First-principles data

1. ordered Ge$_{1.5}$Si$_{1.5}$N$_{4}$ [Pm, No. 6], neutral Ge monovacancy (VGe) (site 1 of 3), 28-atom cell, chemical potentials of the pure elements: optB88-vdW (remark: doubtful: it includes the strain energy of another functional's geometry) energy of formation 8.55 eV
2. Bi$_{5}$SbSeTe$_{8}$ [P1, No. 1], neutral Te on the Bi site (TeBi) (site 4 of 5), 30-atom cell, chemical potentials of the pure elements: r2SCAN+D3(BJ) (remark: doubtful: it includes the strain energy of another functional's geometry) energy of formation 1.24 eV
3. FeCo$_{2}$Pt [Pmmm, No. 47], neutral Co monovacancy (VCo), 32-atom cell, chemical potentials of the pure elements: r2SCAN+rVV10 (remark: doubtful: it includes the strain energy of another functional's geometry) energy of formation 1.33 eV
4. Al$_{2}$InGa$_{3}$Sb$_{6}$ [Cm, No. 8], neutral Sb on the Ga site (SbGa) (site 2 of 2), 36-atom cell, chemical potentials of the pure elements: r2SCAN+D4 (remark: doubtful: it includes the strain energy of another functional's geometry) energy of formation 1.84 eV
5. Mo$_{6}$InAs [Pm-3, No. 200], neutral As on the In site (AsIn), 32-atom cell, chemical potentials of the pure elements: DFT (PBEsol) energy of formation -0.71 eV
6. ordered Cd$_{0.5}$Zn$_{0.5}$S$_{0.5}$Se$_{0.5}$ [P3m1, No. 156], neutral H at an interstitial site (H$_{\mathrm{i}}$), 36-atom cell, chemical potentials of the pure elements: DFT (PBE) energy of formation 1.84 eV
7. ZrW2 [Fd-3m], neutral Zr vacancy, 24-atom cell, W-rich: DFT (PBEsol) energy of formation 6.10 eV
8. ordered W$_{0.75}$Mo$_{0.25}$S$_{2}$ [Pmm2, No. 25], neutral Li at an interstitial site (Li$_{\mathrm{i}}$), 24-atom cell, chemical potentials of the pure elements: SevenNet-l3i5+D3(BJ) (machine-learned potential) energy of formation -1.62 eV
9. HfTiO4 [P21212], neutral O vacancy (next to 2 Hf and 1 Ti), 24-atom cell, from the pure elements: r2SCAN meta-GGA (remark: doubtful) energy of formation 6.64 eV
10. PtInGa [F-43m, No. 216], neutral Pt monovacancy (VPt), 24-atom cell, chemical potentials of the pure elements: DFT (PBEsol) energy of formation 1.75 eV
11. CuGaAl [F-43m], neutral Cu vacancy, 24-atom cell, from the pure elements: PBE+D3 (remark: doubtful: it includes the strain energy of another functional's geometry) energy of formation 1.16 eV
12. AuCd [R-3m, No. 166], neutral Cd monovacancy (VCd), gold-rich, 32 atoms/cell: WC (remark: doubtful: it includes the strain energy of another functional's geometry) energy of formation 0.93 eV
13. RuCuAl$_{2}$ [Amm2, No. 38], neutral Cu on the Al site (CuAl) (next to 6 Cu and 2 Ru), 24-atom cell, chemical potentials of the pure elements: DFT (PBEsol) energy of formation 0.88 eV
14. ZrSnS$_{4}$ [P-3m1, No. 164], neutral Zr self-interstitial (Zr$_{\mathrm{i}}$), 24-atom cell, chemical potentials of the pure elements: r2SCAN+rVV10 (remark: doubtful: it includes the strain energy of another functional's geometry) energy of formation -2.06 eV
15. TiTaSi$_{4}$ [Amm2, No. 38], neutral H at an interstitial site (H$_{\mathrm{i}}$), 30-atom cell, chemical potentials of the pure elements: r2SCAN meta-GGA energy of formation 1.45 eV
16. Co$_{7}$Al$_{9}$ [Pm-3m, No. 221], neutral Co on the Al site (CoAl) (next to 8 Al and 6 Co), cobalt-rich, 32 atoms/cell: DFT (PBEsol) energy of formation -2.78 eV